DFT results

Li3Ag2AuAt6 [P31m] by HISS+SOC (remark: doubtful: it includes the strain energy of another functional's geometry) → energy of mixing from LiAgAt2 and LiAuAt2 in the P3m1 structure 0.639 meV/atom